We ran DFT-LDA on Sb replacing Ge (next to 2 Ge and 2 Sn) in Sn5Ge5Si2 (Pm, monoclinic) (site fraction 1/10) and found that its density of electronic states g(E) within roughly 0.4 eV on either side of the Fermi level is 0.177 states/eV per atom.

We ran r2SCAN meta-GGA on Sn replacing In in Ag5In (R3m, rhombohedral) (site fraction 1/4) (remark: doubtful) and found that its density of electronic states g(E) within roughly 0.4 eV on either side of the Fermi level is 0.246 states/eV per atom.

We ran DFT (PBEsol) on a neutral Cu vacancy defect (next to 10 Cu and 2 Ni) in CoNi2Cu5 (Pm, monoclinic) (32 atoms/cell) and found that its density of electronic states g(E) within roughly 0.4 eV on either side of the Fermi level is 0.863 states/eV per atom, its spin polarization near the Fermi level is -47.69 %, its cell spin magnetic moment is 9.552 Bohr magnetons and its maximum spin magnetic moment on a single atom is 1.650 Bohr magnetons.

We ran r²SCAN+SOC on Sc4PdPt17Bi2 (I4mm) and found that its density of electronic states g(E) within roughly 0.4 eV on either side of the Fermi level is 0.484 states/eV per atom.

When GdYPd6In (P3m1, trigonal) is calculated with LDA+U+SOC, the density of electronic states g(E) within roughly 0.4 eV on either side of the Fermi level is 0.379 states/eV per atom, the maximum spin magnetic moment on a single atom is 6.869 Bohr magnetons and the max. abs. orbital moment on a single atom is 0.011 Bohr magnetons.

We ran DFT (PBEsol) on Lu replacing Y in YZnGa2 (P4/mmm, tetragonal) (site fraction 1/8) and found that its density of electronic states g(E) within roughly 0.4 eV on either side of the Fermi level is 0.336 states/eV per atom.

We ran MS-PBEl on Ti2TaSb (P42/mmc, tetragonal) and found that its density of electronic states g(E) within roughly 0.4 eV on either side of the Fermi level is 1.240 states/eV per atom.

We ran r2SCAN meta-GGA on a neutral Rh antisite on the Hf site in HfTiMnRh (P4mm, tetragonal) (32 atoms/cell) and found that its density of electronic states g(E) within roughly 0.4 eV on either side of the Fermi level is 0.537 states/eV per atom.

We ran mTASK on Ca2Ni3ZnSi4 (C222, orthorhombic) and found that its density of electronic states g(E) within roughly 0.4 eV on either side of the Fermi level is 0.383 states/eV per atom.

When Cr3GaC2 (P63/mmc, hexagonal) is calculated with DFT (PBEsol), the density of electronic states g(E) within roughly 0.4 eV on either side of the Fermi level is 0.980 states/eV per atom, the spin polarization near the Fermi level is 7.59 % and the maximum spin magnetic moment on a single atom is 0.670 Bohr magnetons.

When Mo2Re2S7Se (Pm, monoclinic) is calculated with HSE06+D3(BJ), the density of electronic states g(E) within roughly 0.4 eV on either side of the Fermi level is 0.320 states/eV per atom.

When Au6Cu2Ga (C2/m, monoclinic) is calculated with HSE06 hybrid DFT, the density of electronic states g(E) within roughly 0.4 eV on either side of the Fermi level is 0.232 states/eV per atom.

We ran r²SCAN+rVV10 on CrIr (P-6m2, hexagonal) and found that its density of electronic states g(E) within roughly 0.4 eV on either side of the Fermi level is 0.881 states/eV per atom.

We ran HSE06 hybrid DFT on Te substituting for P (9-fold site) in Pd2P (Cmc21) (12.5% Te) and found that its density of electronic states g(E) within roughly 0.4 eV on either side of the Fermi level is 0.244 states/eV per atom.

When IrCuAl2 (Cmme) is calculated with r2SCAN meta-GGA, the density of electronic states g(E) within roughly 0.4 eV on either side of the Fermi level is 0.080 states/eV per atom.

When LaPdTl (P31m, trigonal) is calculated with r2SCAN meta-GGA, the density of electronic states g(E) within roughly 0.4 eV on either side of the Fermi level is 0.618 states/eV per atom.

We ran DFT (PBEsol) on Co replacing Sn in NiAs-type SnCu (site fraction 1/16) and found that its density of electronic states g(E) within roughly 0.4 eV on either side of the Fermi level is 0.417 states/eV per atom, its spin polarization near the Fermi level is -22.43 %, its cell spin magnetic moment is 1.865 Bohr magnetons and its maximum spin magnetic moment on a single atom is 1.805 Bohr magnetons.

When Mg4Ta3MnN8 (R-3m) is calculated with HSE06 hybrid DFT, the density of electronic states g(E) within roughly 0.4 eV on either side of the Fermi level is 0.145 states/eV per atom, the spin polarization near the Fermi level is -1.80 % and the maximum spin magnetic moment on a single atom is 4.236 Bohr magnetons.

We ran LDA (VWN) on an atomically thin sheet of TaS2 and found that its density of electronic states g(E) within roughly 0.4 eV on either side of the Fermi level is 0.482 states/eV per atom.

We ran HSE06 hybrid DFT on a neutral Sn interstitial in LaSnSe (I4/mmm) (30-atom cell) and found that its density of electronic states g(E) within roughly 0.4 eV on either side of the Fermi level is 0.194 states/eV per atom.

When Au7In3 (P-3c1, trigonal) is calculated with r2SCAN meta-GGA, the density of electronic states g(E) within roughly 0.4 eV on either side of the Fermi level is 0.238 states/eV per atom.

We ran DFT (PBEsol) on Ti replacing Zr in Hf3Zr3VBi2 (P31m, trigonal) (site fraction 1/9) (remark: doubtful: the cells may differ in a second way, such as a distortion that only some of them made, so their differences needn't come from the stated change) and found that its density of electronic states g(E) within roughly 0.4 eV on either side of the Fermi level is 0.800 states/eV per atom.

We ran r2SCAN meta-GGA on Mg replacing In (next to 12 In) in In7Al (Fm-3m, cubic) (site fraction 1/28) (remark: doubtful) and found that its density of electronic states g(E) within roughly 0.4 eV on either side of the Fermi level is 0.517 states/eV per atom.

We ran r2SCAN meta-GGA on a neutral Ir vacancy defect (site 2 of 3) in La2Ir4GaSi3 (P-4m2, tetragonal) (30 atoms/cell) and found that its density of electronic states g(E) within roughly 0.4 eV on either side of the Fermi level is 0.540 states/eV per atom.

When Lu5Si3 (P63/mcm, hexagonal) is calculated with HISS, the density of electronic states g(E) within roughly 0.4 eV on either side of the Fermi level is 0.369 states/eV per atom.

We ran r2SCAN meta-GGA on Ga replacing Pt (site 1 of 3) in Pt5Ni4Cu (P4/mmm, tetragonal) (10% Ga substitution) and found that its density of electronic states g(E) within roughly 0.4 eV on either side of the Fermi level is 0.883 states/eV per atom, its spin polarization near the Fermi level is -47.79 %, its cell spin magnetic moment is 8.319 Bohr magnetons and its maximum spin magnetic moment on a single atom is 0.951 Bohr magnetons.

When FeSi2 (P4/mmm) is calculated with DFT-LDA, the density of electronic states g(E) within roughly 0.4 eV on either side of the Fermi level is 0.418 states/eV per atom.

We ran rVV10 on a neutral O interstitial in NbWV2S8 (P3m1) (36-atom cell) and found that its density of electronic states g(E) within roughly 0.4 eV on either side of the Fermi level is 0.442 states/eV per atom, its spin polarization near the Fermi level is -8.08 %, its cell spin magnetic moment is 4.5 Bohr magnetons and its maximum spin magnetic moment on a single atom is 0.845 Bohr magnetons.

When HfZrSeTe3 (P1) is calculated with r²SCAN+D3(BJ), the density of electronic states g(E) within roughly 0.4 eV on either side of the Fermi level is 0.179 states/eV per atom.

When ScMnPb (P-62m, hexagonal) is calculated with DFT (PBEsol), the density of electronic states g(E) within roughly 0.4 eV on either side of the Fermi level is 0.926 states/eV per atom, the spin polarization near the Fermi level is -38.90 % and the maximum spin magnetic moment on a single atom is 2.644 Bohr magnetons.

When Tl replacing Al in Ag7Al (Fm-3m, cubic) (site fraction 1/4) is calculated with HSE06 hybrid DFT (remark: doubtful), the density of electronic states g(E) within roughly 0.4 eV on either side of the Fermi level is 0.206 states/eV per atom.

We ran r2SCAN meta-GGA on UCo2Ge2 (I4/mmm, tetragonal) and found that its density of electronic states g(E) within roughly 0.4 eV on either side of the Fermi level is 1.155 states/eV per atom, its spin polarization near the Fermi level is 40.56 % and its maximum spin magnetic moment on a single atom is 2.248 Bohr magnetons.